Simulation summary

ωB97M(2) with measured sublimation enthalpies and rev-vdW-DF2's formation energy of the solid predicts that the reaction Co(Me-amd)2(g) + Al(C2H5)3(g) → CoAl(s) + 2 CH3CN(g) + 4 C2H4(g) + 2 HCN(g) + 9/2 H2(g) (Me-amd: N,N'-dimethylacetamidinate) (remark: the same calculation in ωB97M-V missed its lab check) has an enthalpy of reaction at 298 K of 4.87 eV.
harmonic transition-state theory on optB88-vdW//rev-vdW-DF2 predicts that the splitting of surface-bound Al(CH₃CH(CH₂)CH₃)I into adsorbed Al(CH₃CH(CH₂)CH₃) and one iodine adatom on an Al₃Ta(110) slab terminated by aluminum (remark: the same calculation in rev-vdW-DF2 missed its lab check on barriers; no saddle was found on the path) has a log₁₀ of the forward rate constant kf (s⁻¹) at 200 °C of 9.6, a log₁₀ of the forward rate constant kf (s⁻¹) at 300 °C of 10.4, a log₁₀ of the forward rate constant kf (s⁻¹) at 400 °C of 10.9 and a log10(k_rev/s⁻¹) at 300 °C, per site at unit coverages of 13.0.
ωB97M-V//ωB97X-D3(BJ) gives the gas-phase abstraction SiBr4 + SiH3 → SiBr3 + SiH3Br an Eckart κ(T) for the highest transition state at T = 100 °C of 1, an Eckart κ(T) for the highest transition state at T = 200 °C of 1, an Eckart κ(T) for the highest transition state at T = 300 °C of 1 and an Eckart κ(T) for the highest transition state at T = 400 °C of 1.
PBEsol ΔSCF on r2SCAN geometries predicts that the Hᵢ-Hᵢ complex in hexagonal lanthana [No. 164] (charge +2, on the O site with 4 La at 2.37 to 2.45 Å, atom: O with 1 H at 0.99 Å, 6 La at 2.64 to 3.05 Å and 1 O at 2.68 Å, 1.0 Å from the defect) (remark: such values missed their lab check) has an O 1s binding energy shift with respect to the corresponding site in the pristine bulk of 2.36 eV and an O 1s XPS chemical shift vs. the mean of all oxygen sites in the defect-free crystal of 2.11 eV.
r2SCAN-D4//PBE0-D3(BJ) gives the gas-phase reaction Sn(iPr)(NMe2)3 → SnH(NMe2)3 + propene (remark: not checked against measurements) a HTS − H_reactants at 298 K, single step of 274.3 kJ/mol.
ωB97X-D3(BJ) gives gaseous BMe2(PH3)⁻ (singlet, anion of: dimethyl(phosphine)boron) a q_Hirshfeld(B) of 0.00 e, a Hirshfeld charge q(CH3) of each methyl ligand of -0.19 e and a total Hirshfeld charge q of the PH3 moiety of -0.62 e.
PBEsol ΔSCF on r2SCAN+rVV10 geometries gives a C atom (in C3H8N; bonded to 2 H, N and C) of the adsorbed product of the step Hf(NEtMe)4 → Hf(NEtMe)3* + NEtMe* on clean α-Al₂O₃(0001) (coverage 0.73 × 10¹⁴ cm⁻²) (remark: not checked against measurements; the product may have lower forms) a ΔBE(C 1s) vs. gas-phase TEMAHf (reference C bonded to 2 H, N and C) of -1.27 eV.
r2SCAN-D4//ωB97X-D3(BJ) predicts that the gas-phase ion-pair formation e⁻ + Ni(CO)3(SMe2) → Ni(CO)3⁻ + Me2S⁺ + e⁻ (remark: not checked against measurements) has a thermochemical threshold Eth(0 K) of 7.93 eV.